Computed values

Fe6Ge2Mn (P-3m1) by r2SCAN => enthalpy of formation -0.02 eV atom⁻¹
AgIn2NaSe4 (P2/m) by strained cells' levels (r2SCAN, without spin-orbit coupling) => deformation potential constant for holes 1.8 eV
In5SnO6(OH)6 (P1) by r2SCAN => lowest principal plasma energy 2.29 eV, median-to-maximum ratio of the plasma frequencies along the three principal axes 0.88, α_sol (flat surface) 69 %, daylight transmittance at a film thickness of 10 nm 98 %, LSPR quality factor −ε′/ε″ (λ = 633 nm) 0.00, reflectance at 633 nm 1 %
HfLu2N3 (P-3m1) by r2SCAN => net magnetization 0.00 μB per atom